Calculated properties

- MnVO4 (Cmcm), temperature: 300: r2SCAN+U r2SCAN+U BTE 4ph share of heat-carrying phonon scattering at T = 300 K 4.2 %, r2SCAN+U BTE phonon MFP at 50% thermal conductivity accumulation at 300 K 16.5 nm
- Cu1 Gd3 O6 (#2), temperature: 300: r2SCAN+U r2SCAN+U BTE 4ph share of heat-carrying phonon scattering at T = 300 K 15.0 %, r2SCAN+U BTE phonon MFP at 50% thermal conductivity accumulation at 300 K 18.5 nm